niobium disilicide (#180), 0.2 at% Si above stoichiometry | r2SCAN + dilute-defect thermodynamics (remark: this method missed its lab check on diffusion in compounds; a lower path may exist) | Q_eff(V_Nb, ⟂ c, 300 °C) = E_f + Em 4.95 eV | Q_eff ⊥ c (300 °C, Nb antisite-vacancy pair, formation + migration) 11.13 eV | Q_eff ⊥ c (300 °C, Si antisite-vacancy pair, formation + migration) 4.36 eV | effective activation energy for divacancy-mediated diffusion in the basal plane at 300 °C (formation + migration) 6.03 eV | in-plane (basal) effective diffusion activation energy for interstitial Nb at 300 °C, sum of formation and migration energies 9.30 eV